Calculations on AlGa3N4 (P3m1) (-1.6% uniaxial deformation along [0001]) with GLLB-SC yield a mean electron effective mass of 0.23 electron masses.

Calculations on CaPdO3 (P63/mmc) with r2SCAN meta-GGA yield a mean electron effective mass of 0.92 electron masses.

With DFT (PBEsol), we obtain for Ge2In3O14Sr3Ta (P321) a mean electron effective mass of 0.39 electron masses.

With TASK, we obtain for Cs4Au2AsP (Amm2) (-1.6% uniaxial strain along [100]) a mean electron effective mass of 0.43 electron masses.

With r2SCAN meta-GGA, we obtain for CaMg2MnSe4 (Fmmm) a mean electron effective mass of 0.30 electron masses.

With r2SCAN meta-GGA, we obtain for Cu2In2SSe2Te (P1) (remark: doubtful: the gap is so narrow that the bands may be inverted) a mean electron effective mass of 0.04 electron masses.

Calculations on Sb4Se3Te3 (R-3m) with mTASK yield a mean electron effective mass of 0.18 electron masses.

With DFT-LDA, we obtain for Br5C7N (Pc) (remark: doubtful) a mean electron effective mass of 4.26 electron masses.

With TASK, we obtain for At3P (R-3) (ε_biax = +0.75% in the (0001) plane) a mean electron effective mass of 0.37 electron masses.

With DFT (PBEsol), we obtain for LiO6Ti2Y (R3) (remark: doubtful) a mean electron effective mass of 2.48 electron masses.

Calculations on BaSrCaPbSe4 (P-1) (P-1 order) with r2SCAN meta-GGA (remark: doubtful) yield a mean electron effective mass of 0.46 electron masses.

With rev-vdW-DF2, we obtain for MgSbSe3 (R-3) (remark: doubtful) a mean electron effective mass of 0.50 electron masses.

Calculations on Al5As7In3P (Pm) with DFT-LDA yield a mean electron effective mass of 0.07 electron masses.

Calculations on Bi2YInO6 (Pc) (+2.4% biaxial strain in the (001) plane, other dimensions held) with DFT (PBEsol) yield a mean electron effective mass of 0.67 electron masses.

With SCAN, we obtain for Au2Cs2HfSe4 (C222) (at the lattice parameters of Cs2Ag2HfSe4) a mean electron effective mass of 0.26 electron masses.

With TM, we obtain for AgF6Ti (P-1) (remark: doubtful) a mean electron effective mass of 1.72 electron masses.